Computed values

1. Ti₂Sn in I4/mmm, (001) surface plane, t_film = 18.0 Å: vdW-DF2 (remark: doubtful: it includes the strain energy of another functional's geometry) specific surface energy 2.56 J/m2
2. TiWB2 in Amm2, (110) surface, 5.5 Å film: r²SCAN (remark: doubtful: it includes the strain energy of another functional's geometry) specific surface energy 3.34 J/m2